We ran PBEsol on Al<sub>2</sub>TeS (R-3m) and found that its enthalpy of formation is -0.3 eV per atom.

When B<sub>4</sub>Al<sub>2</sub>N<sub>5</sub>P (P3m1) is calculated with MACE-MPA-0 (machine-learned potential), the enthalpy of formation is -0.7 eV per atom.

We ran PBE on ScPb<sub>2</sub>BiO<sub>6</sub> (Amm2) and found that its enthalpy of formation is -1.6 eV per atom.

We ran PBE on LaCoSb (P63/mmc) and found that its enthalpy of formation is -0.6 eV per atom.

When MoMnN (I-4m2) is calculated with PBEsol (remark: doubtful: it includes the strain energy of another functional's geometry), the enthalpy of formation is -0.3 eV per atom.

When AlNbO<sub>4</sub> (I4<sub>1</sub>/a) is calculated with PBEsol (remark: doubtful: it includes the strain energy of another functional's geometry), the enthalpy of formation is -2.9 eV per atom.

We ran PBE+U on Cu<sub>2</sub>NiInF<sub>7</sub> (Imma) and found that its enthalpy of formation is -2.0 eV per atom.

We ran rev-vdW-DF2 on Bi<sub>2</sub>MnGeTe<sub>5</sub> (P3m1) and found that its enthalpy of formation is -0.1 eV per atom.

We ran PBEsol on MnFe<sub>3</sub> (R-3m) and found that its enthalpy of formation is 0.1 eV per atom.

When B<sub>2</sub>NP (P-6m2) is calculated with PBE+D3(BJ), the enthalpy of formation is 0.2 eV per atom.

We ran PBEsol on Sr<sub>2</sub>TiRuO<sub>6</sub> (I4/m) and found that its enthalpy of formation is -2.6 eV per atom.

We ran PBEsol on AgTaO<sub>3</sub> (Cmcm) and found that its enthalpy of formation is -1.9 eV per atom.